Calculated properties

the (110) Cu9Ag surface (space group P4/mmm) (7.3 Å film) was studied in vdW-DF2 (remark: doubtful: it includes the strain energy of another functional's geometry), where its surface energy γ equals 0.78 J m-2. Within MACE-MPA-0 (machine-learned potential), SrCaGe (space group P4/nmm) is found to have a bulk modulus K of 38 GPa. Al2Mo3NiB4 (space group Cm) was studied in vdW-DF, where its density of electronic states g(E) within roughly 0.4 eV on either side of the Fermi level equals 0.522 states/eV per atom. A neutral Pt vacancy (site 3 of 4) in V2Pt9Ag (space group P4/mmm) (24-atom cell) was studied in r2SCAN, where its mean outward displacement of first-shell atoms from the defect site equals -0.060 angstrom and its maximum atomic displacement in the host lattice equals 0.100 angstrom. Cs2O8IBr (space group I-4m2) was studied in MACE-MPA-0 (machine-learned potential), where its bulk modulus K equals 14 GPa. Within vdW-DF3-opt2, Ti2PS2 (space group R-3m) is found to have a ΔHf of -1.37 eV/atom. Within PBEsol+DMFT, the neutral Vac_O defect (site 1 of 3) in WMnSr2O6 (space group P2_1/c) (40-atom cell) (remark: not the ground state) is found to have a highest long-lived on-site d-electron moment in the paramagnetic (PM) phase of 4.772 Bohr magnetons and a largest instantaneous d-shell magnetic moment of 4.796 Bohr magnetons. the (110) CuMoTiHf surface (space group P4mm) (6.9 Å film) was studied in r2SCAN, where its work function equals 4.34 eV. An atomically thin sheet of ZrSeTe (space group P6_3mc) (5 layers) was studied in r2SCAN, where its electron affinity equals 4.97 eV. SnMnNa2Br6 (space group R3) was studied in HISS, where its calculated largest energy gap near the Fermi level equals 3.857 eV, its calculated electronic gap between occupied and empty levels equals 3.857 eV and its largest atomic spin magnetic moment equals 4.680 Bohr magnetons. The Sb_As defect (site 2 of 2) in Ca8As5S (space group I-4) (1 in 10) was studied in r2SCAN, where its density of electronic states g(E) within roughly 0.4 eV on either side of the Fermi level equals 0.441 states/eV per atom. Within LDA, VMo3S6Se2 (space group P-6m2) (remark: doubtful: the moment doesn't fit the electron count, so bands are partly filled on this k-mesh) is found to have a largest atomic spin magnetic moment of 0.551 Bohr magnetons. Within SevenNet-l3i5 (machine-learned potential), the (10-10) surface of SrPd2Ga (space group P63/mmc) (11.3 Å film) is found to have a surface energy γ of 1.07 J m-2. Within PBEsol, the (100) Ni2RhRu surface (space group I-4m2) (7.2 Å film) is found to have a surface energy γ of 2.99 J m-2. The neutral Vac_N defect (site 2 of 4) in ordered In0.5Al0.5N (space group Pmn2_1) (32-atom cell, from the pure elements) was studied in r²SCAN+D4 (remark: doubtful), where its E_form equals 2.56 eV. Within HSE06, the neutral Al_Zn defect in Al4Zn4Mg5 (space group P-1) (26-atom cell, from the pure elements) (remark: doubtful: it includes the strain energy of another functional's geometry) is found to have an E_form of 0.33 eV. Within SCAN+rVV10, the (11-20) surface of RuTlF6 (space group R-3m) (11.6 Å film) is found to have a net magnetic moment μ of 0.38 μB/atom. The Pt_Ag defect in Ag2YLa (space group Fm-3m) (1 in 16) was studied in r2SCAN, where its substitutional energy equals -2.01 eV. Within optPBE-vdW, the Bi_S defect in a sheet of tantalum disulfide (1 in 24) (remark: doubtful) is found to have a work function of 5.16 eV. Within HSE06, the S_O defect (site 3 of 5) in barium titanate (space group C222_1) (1 in 18) is found to have a calculated largest energy gap near the Fermi level of 2.380 eV and a calculated electronic gap between occupied and empty levels of 2.380 eV. In experiments on undoped BaTiO3 (tetragonal, P4mm), the band gap is 3.2 eV. Zr2O (space group P-3m1) was studied in r2SCAN, where its calculated bandgap energy equals 0.00 eV. the (110) IrMnTaTi surface (space group F-43m) (6.5 Å film) was studied in PBEsol, where its calculated bandgap energy equals 0.00 eV. Within mBEEF, the neutral Te_Ir defect in Ir2La7Te2 (space group Imm2) (33-atom cell) is found to have a density of electronic states g(E) within roughly 0.4 eV on either side of the Fermi level of 0.998 states/eV per atom. Within r2SCAN, CuAu2Ca2 (space group Immm) is found to have a calculated bandgap energy of 0.00 eV. Within PBEsol, the (101) Ta2La3N6 surface (space group I4/mmm) (11.9 Å film) is found to have a density of electronic states g(E) within roughly 0.2 eV on either side of the Fermi level of 0.177 states/eV per atom. The neutral Vac_Ag defect (site 1 of 3) in Ag5Pd6Mg (space group C2/m) (36-atom cell) was studied in EV93, where its density of electronic states g(E) within roughly 0.4 eV on either side of the Fermi level equals 0.479 states/eV per atom. The Sb_Ta defect (next to 13 Ta and 1 Te) in a sheet of Ta5Te2 (1 in 20) was studied in PBEsol (remark: doubtful), where its substitutional energy equals 0.49 eV. the (100) Ni6PdPt2 surface (space group P4_2/mnm) (3.8 Å film) was studied in r2SCAN, where its surface energy γ equals 2.23 J m-2. the (010) AuLaS2 surface (space group C2/m) (9.2 Å film) was studied in HSE06, where its calculated lowest direct bandgap equals 2.783 eV. Ti3Zr3Ge2Si (space group P-62m) was studied in HSE06 (remark: doubtful: it includes the strain energy of another functional's geometry), where its ΔHf equals -0.89 eV/atom. Within r2SCAN, the (100) Zn2Co5Mn surface (space group I4/mmm) (4.0 Å film) is found to have a net magnetic moment μ of 1.60 μB/atom. Within PBEsol, InGa4As2Sb3 (space group I-4m2) is found to have a lowest ω_opt(Γ) (< 0 if imaginary) of 33.92 cm-1.